Crystal & Space group & Functional & Enthalpy of formation [eV/atom] \\
\hline
orthorhombic Ca$_{2}$AuC & Cmcm & PET-MAD-S 1.6 (machine-learned potential) & 0.0 \\
rhombohedral TlIn$_{4}$I$_{5}$ & R-3m & PBEsol & -0.6 \\
hexagonal Al$_{2}$CuAgO$_{4}$ & P-6m2 & RPA@r²SCAN & -2.3 \\
rhombohedral B$_{7}$PAs$_{2}$Sb$_{4}$ & R3m & r2SCAN & 0.2 \\